Simulation summary

## η-uranic oxide (100), film thickness 13.0 Å
DFT-PBEsol results
ionisation energy: 6.98 eV

## Sc4TiAs5 (space group I4/m)
DFT-r2SCAN results
computed bandgap: 0.00 eV

## Cd2Hg4Zn6Te5Se7 (space group C2)
MACE-MPA-0 (machine-learned potential) results
G_H: 17.13 GPa
E_Hill: 45.42 GPa
highest Gamma-point phonon wavenumber of the calculated cell: 194.3 1/cm
excess enthalpy over a mechanical mixture of Pmm2 CdHg2Zn3Se6 and Pmm2 CdHg2Zn3Te6: 9.666 meV atom⁻¹
polycrystalline Poisson's ratio ν (Hill average): 0.326
polycrystalline longitudinal sound velocity: 3.290 km s⁻¹

## Sc3Zn4Si2 (space group P-62m)
DFT-r2SCAN results
volume: 16.4 Å³/atom

## M'-LuTaO4 (space group P2/c), Nb substituting for Lu, 1 in 4
DFT-r2SCAN results
energy of substitution: 4.83 eV

## Ruddlesden-Popper SrGd2Al2O7, neutral vacant Al site, supercell of 48 atoms
DFT-PBEsol results
M_tot per cell: 53 μB
maximum atom-resolved spin moment: 6.832 μB

## CaCo2B2N (100) (space group I4/mmm), film thickness 3.4 Å
r²SCAN+rVV10 results
magnetic moment: 0.42 μ_B/atom

## ordered Mg0.25Hg0.25Zn0.5Se (space group I-42m), Cu at the Zn position, sublattice concentration 1/8
DFT-r2SCAN results
energy of substitution: 1.81 eV

## Hf2CSi (11-20) (space group P63/mmc), film thickness 8.1 Å
HISS results
remark: doubtful: it includes the strain energy of another functional's geometry
surface energy σ: 2.39 J/m^2

## MgRh2Al (space group Fm-3m), neutral O in an interstitial position, 32-atom cell, μ_i = μ_i(pure element)
MACE-MPA-0 (machine-learned potential) results
E_form: 0.51 eV

## cinnabar (mercury(II) sulfide), Se at the Hg position, sublattice concentration 1/12
rVV10 results
energy of substitution: 1.51 eV

## ordered ScSi0.25Ge0.75 (space group Cm)
rMS-RPBEl results
remark: doubtful: it includes the strain energy of another functional's geometry
ΔH_f: -0.84 eV per atom

## Ta2W4Mo (space group R-3m), Nb substituting for W (next to 3 Mo, 4 Ta and 7 W), 1 in 16
DFT-r2SCAN results
density of states within about 0.4 eV of the Fermi energy: 0.424 states/eV per atom

## Tl2Se3 (dithallium triselenide) (space group C2/c), (010) face, film thickness 6.3 Å
DFT-PBEsol results
ionisation energy: 4.49 eV

## MgY2HfO6 (space group R3), neutral Mg vacancy, 40-atom cell
DFT-r2SCAN results
M_tot per cell: 2 μB
maximum atom-resolved spin moment: 0.542 μB

## Sc3Co2RhPt6 (space group C2/m)
DFT-PBEsol results
excess enthalpy over a mechanical mixture of P4/mmm ScRhPt2 and P4/mmm ScCoPt2: 5.094 meV atom⁻¹
polycrystalline Poisson's ratio ν (Hill average): 0.285
polycrystalline longitudinal sound velocity: 4.859 km s⁻¹
isotropic aggregate V_S: 2.663 km s⁻¹
Debye temperature from elastic constants: 360.6 K

## BaCu3O4 (space group Cmmm), Al at the Cu position (site 2 of 2), sublattice concentration 1/12
DFT-r2SCAN results
remark: doubtful: it includes the strain energy of another functional's geometry
energy of substitution: -5.57 eV

## YNiO3 (space group Pnma), (001) surface, 10.3 Å film
DFT-r2SCAN results
magnetic moment: 0.20 μ_B/atom

## ordered Ba0.25Ca0.75Al2 (space group R3m), neutral vacant Al site (site 3 of 4), supercell of 48 atoms
DFT-PBEsol results
density of states within about 0.4 eV of the Fermi energy: 0.516 states/eV per atom

## TiNb3C2N2 (space group I4/mmm)
DFT-PBEsol results
density of states within about 0.2 eV of the Fermi energy: 0.394 states/eV per atom
G_H: 198.2 GPa
E_Hill: 492.6 GPa
C11: 697.2 GPa
C12: 132.3 GPa
C13: 128.9 GPa

## ordered Mg0.375Zn0.625O (space group Pm)
DFT-r2SCAN results
a: 5.582 Å
b: 3.226 Å
lattice parameter c: 10.68 Å

## Co3Pt5 (space group Cmmm)
DFT-r2SCAN results
a: 7.614 Å
b: 7.710 Å
lattice parameter c: 3.818 Å

## KPdH (space group Cmcm), neutral Pd vacancy, 36-atom cell, from the pure elements
DFT-HSE06 results
remark: doubtful: it includes the strain energy of another functional's geometry
E_form: 0.77 eV

## Zr4NiGa (space group I422)
optB88-vdW results
density of states within about 0.2 eV of the Fermi energy: 1.134 states/eV per atom

## Y9Cu2Pd22Au3 (space group P1), dopants on nearby sites
DFT-PBEsol results
density of states within about 0.4 eV of the Fermi energy: 0.442 states/eV per atom
pair binding energy (negative = bound): 0.097 eV

## layered perovskite Sr2RuO4 (space group I4/mmm), P substituting for O (next to 1 Ru), 1 in 20
DFT-r2SCAN results
a: 3.873 Å
lattice parameter c: 13.09 Å
⟨d_NN⟩ at the dopant site: 2.230 Å
change in cell volume per atom: 3.431 %

## Bi2SSe2 (space group R3m), two-dimensional (2D) nanosheet, 2-layer stack
MACE-MPA-0+D3(BJ) (machine-learned potential) results
energy of cleavage: 0.35 J/m^2

## Ta3W2Mo2 (010) (space group P-1), film thickness 17.9 Å
DFT-r2SCAN results
remark: doubtful: a label or description may not fit the structure that was computed
surface energy σ: 3.45 J/m^2

## CuAl4 (space group I4/mmm), neutral H interstitial, 25-atom cell
LDA+U results
remark: doubtful: the k-mesh, or the interpolation on it, may be too coarse
density of states within about 0.4 eV of the Fermi energy: 0.311 states/eV per atom

## Ba6Au2Al (space group Fmmm), neutral Au interstitial, 27-atom cell, μ_i = μ_i(pure element)
WC results
remark: doubtful: it includes the strain energy of another functional's geometry
E_form: -0.95 eV

## Ba2UMnS2O4 (space group I4/mmm)
DFT-HSE06 results
maximum atom-resolved spin moment: 4.503 μB

## Cd5S2Se2Te (space group P1), neutral Cd vacancy (next to 3 S and 1 Se), 30-atom cell, from the pure elements
DFT-PBEsol results
remark: doubtful
E_form: 3.37 eV